Calculated properties

Formula, Symmetry, Case, experiment, Theory, Formation energy [eV per atom]
Sc4TaGe3, I4/mcm, -, -, PBEsol, -0.8
rock-salt ThN, Fm-3m, no spin, "ThN (Fm-3m): formation enthalpy = -93.5 kcal/mol (single crystal, 298 K)", r²SCAN, -1.7
BiAl(BO3)2, "R-3, no. 148", -, -, r2SCANh, -2.5
CuAl2-type AgIn2, -, -, -, r²SCAN, 0.0
KZr4Cu2Si4P2Se2F, "I4/mmm, no. 139", -, -, r2SCAN+rVV10, -1.2
BiIn3Se6, C2/m, -, -, r2SCAN+rVV10, -0.6
Sn2GeI6, Fdd2, -, -, r2SCAN+rVV10, -0.4
Sr14Ni7O27, P321, -, -, r²SCAN, -2.3
Na3Li8Ti19WB48, "P6/mmm, no. 191", -, -, r²SCAN, -0.9
ZrSn2, "Fddd, no. 70", -, -, r²SCAN, -0.4
ScZrMnAl3, P63mc, -, -, r²SCAN, -0.5
RbHf2Ti2N5, "R-3m, no. 166", -, -, r²SCAN, -1.6
Ru2HfSi, "Fm-3m, no. 225", -, -, r²SCAN, -0.9
RbHgBr3, "P4/mmm, no. 123", -, -, r2SCAN+rVV10, -1.1
Ba35GdGe16O4, "Pm, no. 6", -, -, r²SCAN, -0.9
Co2Pt3Ge3, Pbam, no spin, -, r²SCAN, -0.1
Ga27AsN26, I-4m2, -, -, r²SCAN, -0.6
Sr2LaO3, "I4/mmm, no. 139", -, -, r2SCAN+rVV10, -3.0
PaPt2In, "P21/m, no. 11", -, -, r²SCAN, -0.9
Tl4Ca8FeTiTa10O39, "P1, no. 1", -, -, r²SCAN, -2.9
Lu5Bi3S12, "C2, no. 5", -, -, r2SCAN+rVV10, -1.6
Nb3VO10, "Imm2, no. 44", -, -, r²SCAN, -2.7
pyrochlore lutetium pyrogermanate, "Fd-3m, no. 227", -, -, r²SCAN, -2.8
Zn2GeTe4, I-42m, -, -, r2SCAN+rVV10, -0.3
Fe4CoSb4, "I4/m, no. 87", -, -, r²SCAN, 0.1
SrLaZnSbO6, "P-1, no. 2", -, -, r²SCAN, -2.6
KBa3Zr3O8F3, "P4/nmm, no. 129", spin-unpolarized, -, r2SCAN+rVV10, -3.7
Al2Si2O7, "Fd-3m, no. 227", -, Al2Si2O7 (metakaolinite): formation enthalpy = -792.7 kcal/mol (298 K), r²SCAN, -2.8
rubidium dititanate, "C2/m, no. 12", -, -, r²SCAN, -2.9
Nb2Co2AlSb, "P-4m2, no. 115", -, -, r²SCAN, -0.4
BaNiO2, "Pnma, no. 62", -, -, r²SCAN, -2.1
Cu6Te3S, "R3c, no. 161", -, -, r2SCAN+rVV10, -0.1